compound  space group  theory  mean density of states in a window of roughly ±0.4 eV centred on EF [states/eV per atom]  mixing enthalpy with respect to I41md YRhP and I41md CeRhP [meV/atom]
Ce3YRh4P4  No. 5  r2SCAN  1.684  2.048